DFT results

Formula & Space group & Case & Functional & Remark & Result & measured \\
\hline
TiAl3-type Pd3Ta & - & indium incorporated on the palladium sublattice (InPd) (site 1 of 2), 1 out of 27 & r²SCAN+SOC & - & near-Fermi-level density of states (DOS, window half-width ≈ 0.4 eV) 0.381 states/eV per atom & - \\
GeO2 & Pna21 & - & r2SCAN & - & enthalpy of formation -1.7 eV/atom & GeO2 (phase not stated): formation enthalpy -580 kJ/mol, or -2.004 eV/atom (298 K) \\
RhSrO6At & No. 149 & neutral hydrogen at an interstitial site (H_i), 27-atom simulation cell & BEEF-vdW & - & net spin magnetisation per cell 1 μ_B; max. atomic spin moment ms 0.319 μ_B & - \\
(110) PdMoTi2 surface & No. 225 & thickness t = 8.8 Å & r²SCAN+SOC & - & surface energy γ 2.3 J/m^2 & - \\
Pt2Co7Mn3 & No. 6 & - & PBEsol & doubtful & a-axis length 5.068 angstrom; b lattice parameter 3.530 angstrom; lattice parameter c 8.001 angstrom & - \\
Ag7ZnPt & No. 44 & - & HISS & - & near-Fermi-level density of states (DOS, window half-width ≈ 0.4 eV) 0.207 states/eV per atom; PtZn8–PtAg8 mixing energy (I4/mmm endmembers as reference) -12.21 meV atom⁻¹ & - \\
gamma AlTi & - & - & LDA & - & near-Fermi-level density of states (DOS, window half-width ≈ 0.4 eV) 0.919 states/eV per atom & - \\
AlIn4P2As3 & No. 44 & germanium incorporated on the phosphorus sublattice (GeP) (next to 4 In), 1 out of 6 & HSE06 & - & computed largest gap near EF 0.843 eV; computed electronic gap between occupied and empty levels 0.000 eV & - \\
MgSiPAs & - & (010) surface slab, approximately 8 Å in thickness, {110}-oriented in the parent tetragonal frame, antimony in place of the outermost arsenic & PBEsol & - & electron affinity 4.3 eV & - \\
(311) SnCu3 surface & No. 221 & thickness t = 10.3 Å & HSE06 & - & near-Fermi-level density of states (DOS, window half-width ≈ 0.2 eV) 0.260 states/eV per atom & - \\
(110) BeCN2 surface & No. 122 & thickness t = 5.4 Å & r²SCAN+D4 & - & computed energy band gap 5.4 eV & - \\
Al2CuPSe2 & No. 22 & - & rSCAN & - & orientationally averaged effective hole mass (harmonic average) 0.541 m0 & - \\
InIr2Zr & No. 123 & neutral zirconium vacancy (VZr), 32-atom simulation cell & r²SCAN+SOC & - & near-Fermi-level density of states (DOS, window half-width ≈ 0.4 eV) 0.344 states/eV per atom & - \\
AgTi2 & No. 139 & iron incorporated on the titanium sublattice (FeTi), 1 out of 18 & r2SCAN & - & ΔE_sub 0.8 eV & - \\
RuHf2Si2 & No. 127 & neutral native silicon interstitial (Si_i), 30-atom simulation cell & r2SCAN & - & near-Fermi-level density of states (DOS, window half-width ≈ 0.4 eV) 0.359 states/eV per atom & - \\
Ga2ZnY3 & No. 164 & - & r2SCAN & - & a-axis length 5.039 angstrom; lattice parameter c 12.35 angstrom & - \\
(001) ordered Hf0.5Zr0.5N surface & No. 59 & thickness t = 16.3 Å & PBEsol & - & workfunction 3.5 eV & - \\
CdI2-type TiTe2 & - & germanium incorporated on the titanium sublattice (GeTi), Ge doping level: 11.1% & LDA & - & near-Fermi-level density of states (DOS, window half-width ≈ 0.4 eV) 0.525 states/eV per atom & - \\
WTaGeSi3 & No. 99 & neutral tungsten on the tantalum site (WTa), 24-atom host supercell, chemical potentials taken from the elemental phases & r2SCAN & - & ΔEf 0.4 eV & - \\
hexagonal SnNi3 & - & iron incorporated on the tin sublattice (FeSn), 1 out of 6 & LDA & - & near-Fermi-level density of states (DOS, window half-width ≈ 0.4 eV) 0.951 states/eV per atom; spin polarization ratio near the Fermi energy -11.85 %; net spin magnetisation per cell 4.51 μ_B; max. atomic spin moment ms 2.894 μ_B & - \\
PdMg4Ba & No. 51 & neutral palladium vacancy (VPd), 24-atom host supercell, chemical potentials taken from the elemental phases & HSE06 & doubtful: it includes the strain energy of another functional's geometry & ΔEf 2.3 eV & - \\
MoNb2TaS8 & No. 25 & - & r²SCAN+D3(BJ) & - & near-Fermi-level density of states (DOS, window half-width ≈ 0.4 eV) 0.535 states/eV per atom & - \\
Al6NAsSb4 & No. 5 & neutral native nitrogen interstitial (N_i), 36-atom host supercell, chemical potentials taken from the elemental phases & PBEsol & - & ΔEf -1.0 eV & - \\
AlIn2ScN4 & No. 38 & magnesium incorporated on the scandium sublattice (MgSc), 1 out of 4 & HISS & - & computed largest gap near EF 1.586 eV; computed electronic gap between occupied and empty levels 1.030 eV; net spin magnetisation per cell 1 μ_B; max. atomic spin moment ms 0.384 μ_B & - \\